Computed values

Within WC, SnPb<sub>2</sub>S<sub>3</sub> (tin lead sulfide) (space group Immm) ((001)-plane biaxial strain: +4.5%) is found to have a strain energy per atom of 30.88 meV atom⁻¹ and an average in-plane stress (tensile positive) of 4.230 GPa. Within GFN1-xTB (tight binding), a 2D sheet of zirconium(IV) sulfide (uniaxial strain of +4.8% in the sheet plane, transverse to the shortest primitive vector) is found to have a strain energy per atom of 13.10 meV atom⁻¹ and an in-plane uniaxial stress (+ tensile, − compressive) of 2.076 N/m. TaNbB2 (space group Amm2) (+3% uniaxial strain along [100]) was studied in PET-MAD-S 1.6 (machine-learned potential), where its strain energy per atom equals 13.29 meV atom⁻¹ and its uniaxial stress σ (positive in tension) equals 12.28 GPa. Within GGA-PBEsol, tetragonal Rb2CsScF6 (space group I4/m, #87) ((110) biaxial strain, ε = -1.2%) is found to have a strain energy per atom of 1.660 meV atom⁻¹ and an average in-plane stress (tensile positive) of -0.867 GPa. K<sub>2</sub>HgO<sub>2</sub> (potassium mercury oxide) (space group I4/mmm) (-1% uniaxial deformation along [110]) was studied in PBE+SOC, where its strain energy per atom equals 0.405 meV atom⁻¹ and its uniaxial stress σ (positive in tension) equals -0.610 GPa. BaN2 (space group C2/c) (-2.4% uniaxial strain along [100]) was studied in PET-OMat-S (machine-learned potential), where its strain energy per atom equals 1.054 meV atom⁻¹ and its uniaxial stress σ (positive in tension) equals -0.780 GPa. Within SevenNet-l3i5 (machine-learned potential), Sn<sub>3</sub>GeSi<sub>2</sub> (space group P3m1) ((10-10)-plane biaxial strain: -1%) is found to have a strain energy per atom of 1.588 meV atom⁻¹ and an average in-plane stress (tensile positive) of -0.896 GPa. Within SevenNet-l3i5 (machine-learned potential), Ga2S2Te (space group I41md) (+2.4% biaxial strain in the (001) plane) is found to have a strain energy per atom of 4.808 meV atom⁻¹ and an average in-plane stress (tensile positive) of 1.149 GPa. Within PET-MAD-S 1.6 (machine-learned potential), Y<sub>2</sub>CdP<sub>2</sub>Br<sub>2</sub> (space group R3m) ((0001)-plane biaxial strain: -0.75%) is found to have a strain energy per atom of 0.970 meV atom⁻¹ and an average in-plane stress (tensile positive) of -0.712 GPa. Within CHGNet 0.3.0 (machine-learned potential), a 2D sheet of TaWS<sub>4</sub> (tantalum tungsten sulfide) (uniaxial Δa/a<sub>0</sub> = +4.5% at fixed transverse dimensions, with a the shortest lattice vector) is found to have a strain energy per atom of 14.51 meV atom⁻¹ and an in-plane uniaxial stress (+ tensile, − compressive) of 3.319 N/m. Within PET-OMAD-S (machine-learned potential), NbZrTi<sub>2</sub>Si<sub>4</sub> (niobium zirconium titanium silicide) (space group Pmmm) (+1.6% uniaxial deformation along [001]) is found to have a strain energy per atom of 1.934 meV atom⁻¹ and a uniaxial stress σ (positive in tension) of 2.524 GPa. Within PET-OMat-S (machine-learned potential), Ta<sub>2</sub>NbVO<sub>10</sub> (tantalum niobium vanadium oxide) (space group Pm) ((001)-plane biaxial strain: -1.6%) is found to have a strain energy per atom of 5.109 meV atom⁻¹ and an average in-plane stress (tensile positive) of -3.845 GPa. W<sub>2</sub>S<sub>3</sub>Se (space group Cm) ((100)-plane biaxial strain: -2%) was studied in r²SCAN (remark: doubtful: it includes the strain energy of another functional's geometry), where its strain energy per atom equals 27.90 meV atom⁻¹. AgIn2Sn2 (space group I4/mmm) (+2% uniaxial strain along [110]) was studied in PET-OMAD-S (machine-learned potential), where its strain energy per atom equals 0.570 meV atom⁻¹ and its uniaxial stress σ (positive in tension) equals 0.370 GPa. wurtzite cuprous chloride (space group P6<sub>3</sub>mc) ((0001)-plane biaxial strain: -0.5%) was studied in GGA-PBE, where its strain energy per atom equals 0.285 meV atom⁻¹ and its average in-plane stress (tensile positive) equals -0.303 GPa. Mn4Ni3Pd (space group Im-3m) (+3% biaxial strain in the (111) plane, other dimensions held) was studied in SevenNet-0 (machine-learned potential), where its strain energy per atom equals 24.57 meV atom⁻¹ and its average in-plane stress (tensile positive) equals 9.097 GPa. Within MACE-MPA-0 (machine-learned potential), K2Te (space group Fm-3m) (+0.5% biaxial strain in the (110) plane) is found to have a strain energy per atom of 0.199 meV atom⁻¹ and an average in-plane stress (tensile positive) of 0.135 GPa. Within GGA-PBEsol, spinel nickel cobalt sulfide ((110)-plane biaxial strain: -3.6%) (remark: doubtful) is found to have a strain energy per atom of 30.59 meV atom⁻¹. Mg<sub>2</sub>TiSnO<sub>6</sub> (magnesium titanium tin oxide) (space group R3) (biaxially strained by -3.6% in the (10-10) plane, cell otherwise fixed) was studied in rigid-ion Morse (force field), where its strain energy per atom equals 35.58 meV atom⁻¹ and its average in-plane stress (tensile positive) equals -15.73 GPa. SnSi<sub>4</sub>Ge<sub>5</sub> (space group Imm2) ((001)-plane biaxial strain: -2%) was studied in GGA-PBEsol, where its strain energy per atom equals 8.311 meV atom⁻¹ and its average in-plane stress (tensile positive) equals -2.851 GPa. lithium calcium germanate (space group I-42m) ((001)-plane biaxial strain: -1.5%) was studied in rigid-ion Morse (force field), where its strain energy per atom equals 3.083 meV atom⁻¹ and its average in-plane stress (tensile positive) equals -2.914 GPa. the Mg-La-Ni compound Mg<sub>2</sub>LaNi<sub>9</sub> (space group R-3m) ((0001)-plane biaxial strain: +1%) was studied in PET-OMat-S (machine-learned potential), where its strain energy per atom equals 1.934 meV atom⁻¹ and its average in-plane stress (tensile positive) equals 2.235 GPa. Within EAM (force field), the Fe-Co-Pd-Ni compound Fe<sub>3</sub>CoPd<sub>4</sub>Ni<sub>4</sub> (space group Pmm2) ((001)-plane biaxial strain: -1.6%) is found to have a strain energy per atom of 2.967 meV atom⁻¹ and an average in-plane stress (tensile positive) of -2.485 GPa. Within PET-OMat-S (machine-learned potential), PtNiGeSi (space group Pm) ((010)-plane biaxial strain: +2%) is found to have a strain energy per atom of 5.043 meV atom⁻¹ and an average in-plane stress (tensile positive) of 2.625 GPa.